[PET-OMat-S (machine-learned potential)] Bi3In2Ag2Au3 (#12), +3% shear, axes [100] and [010]: energy difference ΔE with respect to the unstrained lattice = 0.673 meV atom⁻¹, shear component of the stress tensor = 0.258 GPa
[HSE06@PBE] AlInO3 (#161), +2.25% (0001) biaxial strain: calculated energy band gap = 3.75 eV
[PET-MAD-S 1.6 (machine-learned potential)] rhombohedral cesium germanium bromide, +0.75% shear, axes [0001] and [11-20]: energy difference ΔE with respect to the unstrained lattice = 0.066 meV atom⁻¹, shear component of the stress tensor = 0.074 GPa
[PBE+D3] ordered ZnS0.5Te0.5 (#115): volume = 23.7 Å³/atom
[PBEsol] Pt4TiTe6Se4 (#156), +1.2% (0001) biaxial strain (remark: doubtful): D(E) averaged from about 0.4 eV below to about 0.4 eV above E_F = 0.385 states/eV per atom
[LDA] rutile-type silica (remark: doubtful: it includes the strain energy of another functional's geometry): ΔE (vs. P1 phase) = -52.24 meV atom⁻¹
[PBE] W2Ti2Si3Ge (Pmm2), -2% biaxial strain in the (010) plane: calculated energy band gap = 0.00 eV
[r2SCAN] orthorhombic barium bromide (remark: without LO-TO splitting): highest-frequency Γ mode without LO–TO splitting = 132 cm^-1